First-principles data

## wurtzite GaN [P6₃mc, hexagonal], Mg_Ga-Cd_Ga complex, charge -1, spin 1/2, about Cs symmetry, nucleus: Ga with 4 N at 1.93 to 1.96 Å, 5.12 Å from the atom with the most spin, mean of 2 alike
PBEsol on HSE06 geometries results
remark: the isotropic part lacks core polarization
isotropic ⁶⁹Ga hyperfine coupling a: -11.1 MHz
axial ⁶⁹Ga hyperfine coupling b (A∥ = a + 2b): 2.17 MHz